Task: estimate the r2SCAN result for monoclinic TcPdO₄ in P2₁/c, No. 14.
Answer: density of states within about 0.4 eV of the Fermi level 0.494 states/eV per atom

Task: estimate the revTPSS result for a neutral Pt vacancy in Mo6PtGa in Pm-3 (32-atom cell).
Answer: density of states within about 0.4 eV of the Fermi level 0.762 states/eV per atom

Task: estimate the r2SCAN result for Cd substituting for Cr in Cr3Si in Pm-3n (1 in 24).
Answer: density of states within about 0.4 eV of the Fermi level 0.709 states/eV per atom

Q: What does PBEsol give for Cl substituting for N (site 2 of 2) in Ta2N in P-31m (1 in 9)?
A: The density of states within about 0.4 eV of the Fermi level is 0.463 states/eV per atom.

Task: estimate the HSE06 result for a neutral yttrium-on-aluminum antisite defect in tetragonal YZn₂Al₂ in I4/mmm, No. 139 (supercell size: 25 atoms).
Answer: density of states within about 0.4 eV of the Fermi level 0.281 states/eV per atom

Task: estimate the r2SCAN result for Ni2B in Pnma.
Answer: density of states within about 0.4 eV of the Fermi level 0.576 states/eV per atom

Q: What does PBEsol give for substitutional zinc on the palladium site (next to 6 Ga and 3 U) in hexagonal UPdGa in P6̄2m, No. 189 (x_Zn = 11.1%)?
A: The density of states within about 0.4 eV of the Fermi level is 1.886 states/eV per atom, the spin polarisation near the Fermi level is 68.54 %, the net spin moment of the cell is 20.15 μB and the largest spin moment on one atom is 1.974 μB.

Q: What does PBEsol give for W substituting for Ta in Ta2RuCo5 in Cmmm (1 in 8)?
A: The density of states within about 0.4 eV of the Fermi level is 1.064 states/eV per atom.

Q: What does r2SCAN give for VW3N4 in Pmm2?
A: The density of states within about 0.4 eV of the Fermi level is 0.508 states/eV per atom.

Task: estimate the PBEsol result for a neutral native lanthanum interstitial in tetragonal LaRhGa₅ in P4/mmm, No. 123 (supercell size: 28 atoms).
Answer: density of states within about 0.4 eV of the Fermi level 0.436 states/eV per atom

Task: estimate the mBEEF result for a neutral carbon-on-nitrogen antisite defect in rhombohedral Sc₈CN₃S₃ in R3̄m, No. 166 (supercell size: 60 atoms).
Answer: density of states within about 0.4 eV of the Fermi level 0.319 states/eV per atom

Task: estimate the r2SCAN+rVV10 result for substitutional oxygen on the boron site in hexagonal aluminium diboride (AlB₂) in P6/mmm, No. 191 (x_O = 6.25%).
Answer: density of states within about 0.4 eV of the Fermi level 0.122 states/eV per atom

Task: estimate the PBEsol result for substitutional molybdenum on the tungsten site in orthorhombic Nb₂WTiSi₄ in Pmm2, No. 25 (1 of 4 replaced).
Answer: density of states within about 0.4 eV of the Fermi level 0.531 states/eV per atom

Q: What does r2SCAN give for substitutional manganese on the magnesium site (next to 12 Mg) in cubic Mg₇Au in Fm3̄m, No. 225 (1 of 56 replaced) (remark: doubtful)?
A: The density of states within about 0.4 eV of the Fermi level is 0.446 states/eV per atom and the net spin moment of the cell is 2.057 μB.

Q: What does HSE06 give for substitutional tungsten on the titanium site in D022 titanium trialuminide in I4/mmm, No. 139 (1 of 9 replaced)?
A: The density of states within about 0.4 eV of the Fermi level is 0.300 states/eV per atom.

Task: estimate the r2SCAN result for substitutional hafnium on the tantalum site (site 3 of 3) in monoclinic Ta₅Mo in C2/m, No. 12 (1 of 20 replaced).
Answer: density of states within about 0.4 eV of the Fermi level 1.036 states/eV per atom

Task: estimate the GAM result for a neutral vacancy on the platinum sublattice (site 6 of 7) in orthorhombic Pt₁₃Ag₃ in Amm2, No. 38 (supercell size: 32 atoms).
Answer: density of states within about 0.4 eV of the Fermi level 1.247 states/eV per atom

Task: estimate the r2SCAN result for a neutral zinc-on-magnesium antisite defect in trigonal MgAu₂ZnAl in P3m1, No. 156 (supercell size: 30 atoms).
Answer: density of states within about 0.4 eV of the Fermi level 0.234 states/eV per atom

Task: estimate the r2SCAN result for Al substituting for Zn (9-fold site) in Pt2Zn3Ge2 in P63/mmc (1 in 18).
Answer: density of states within about 0.4 eV of the Fermi level 0.260 states/eV per atom

Q: What does r2SCAN give for substitutional strontium on the molybdenum site in γ-molybdenum monocarbide in P6̄m2, No. 187 (1 of 18 replaced)?
A: The density of states within about 0.4 eV of the Fermi level is 0.376 states/eV per atom.

Q: What does PBEsol give for substitutional sulfur on the nitrogen site (next to 2 Ru) in orthorhombic La₂RuN₃ in Immm, No. 71 (1 of 15 replaced)?
A: The density of states within about 0.4 eV of the Fermi level is 0.629 states/eV per atom.

Task: estimate the PBEsol result for tetragonal La₂Ni₄AlP₃ in P4̄m2, No. 115.
Answer: density of states within about 0.4 eV of the Fermi level 0.566 states/eV per atom

Task: estimate the PBEsol result for a neutral vacancy on the copper sublattice in tetragonal NiCu₂Al₄ in I4/mmm, No. 139 (supercell size: 28 atoms).
Answer: density of states within about 0.4 eV of the Fermi level 0.270 states/eV per atom

Q: What does r2SCAN give for substitutional mercury on the gallium site (next to 8 Ir and 4 V) in monoclinic VIr₄Ga₃ in C2/m, No. 12 (1 of 12 replaced)?
A: The density of states within about 0.4 eV of the Fermi level is 0.395 states/eV per atom, the net spin moment of the cell is 0.000 μB and the largest spin moment on one atom is 0.000 μB.